r²SCAN on HSE06 geometries gives B on Si's site next to interstitial Mn in diamond cubic Si (Fd-3m) (charge +1, spin 5/2, about C3v symmetry, nucleus: Si with 4 Si at 2.35 to 2.47 Å and 1 Mn at 2.48 Å, 2.48 Å from the atom with the most spin, mean of 3 alike) (remark: the isotropic part lacks core polarization) a ²⁹Si isotropic hyperfine coupling constant of 0.33 MHz and a silicon-29 dipolar hyperfine coupling constant (A∥ − A_iso)/2 of 1.35 MHz.